reaction H2O + AlCl2(AsH2)(H2O) → AsH3 + AlCl2(OH)(H2O) in aqueous solution, 1 M in pure H2O, no dissociation, no explicit solvent waters | ωB97M-V/C-PCM//B3LYP-D4 (remark: checked against only a few measurements) | free energy of reaction ΔGr (T = 25 °C): -84.1 kJ/mol